First-principles data

Within r2SCAN+rVV10, C2OsSc2 (Pnma) is found to have a bulk modulus of 153 GPa.

Within r²SCAN, ordered In0.5Ga0.5N (I-42d) is found to have a bulk modulus of 166 GPa.

Within r²SCAN, BiHfO6V (P2_12_12) is found to have a bulk modulus of 102 GPa.

HfO4Pt (P2/c) was studied in r²SCAN, where its bulk modulus equals 223 GPa.

Within r²SCAN, Mg2O3Zn (P-3m1) is found to have a bulk modulus of 175 GPa.

Na4O5W (P-1) was studied in r²SCAN, where its bulk modulus equals 72 GPa.

Within r²SCAN, Ga3GeO6 (Cm) is found to have a bulk modulus of 163 GPa.

IrPS (Pca2_1) was studied in r²SCAN, where its bulk modulus equals 201 GPa.

Al4Ni3Pt (P4/mmm) was studied in r²SCAN, where its bulk modulus equals 183 GPa.

Within r²SCAN, ordered Ta0.5Nb0.5Ni4 (P4/m) is found to have a bulk modulus of 232 GPa.

Within r2SCAN+rVV10, Ca3F4S8Sb4Sr (P1) is found to have a bulk modulus of 30 GPa.

Within r²SCAN, LuRuSi3 (Cmmm) is found to have a bulk modulus of 126 GPa.

Fe4GeSiV2 (Pmmm) was studied in r²SCAN, where its bulk modulus equals 171 GPa.

Within r²SCAN, F6HfHg (R-3) is found to have a bulk modulus of 11 GPa.

Within r2SCAN+rVV10, Au3PbRbSi2Te6 (P312) is found to have a bulk modulus of 22 GPa.

ordered CuSn0.75Ge0.25 (P-6m2) was studied in r²SCAN, where its bulk modulus equals 93 GPa.